Calculations on the complex formed by a Fe dopant on a Ga site and a Li dopant on a Ga site in wurtzite gallium mononitride (q = -2, point group Cs) with HSE06 at r2SCAN's lattice yield a mean distance from Li to 4 N neighbours (for the defect's Li) of 2.040 Å.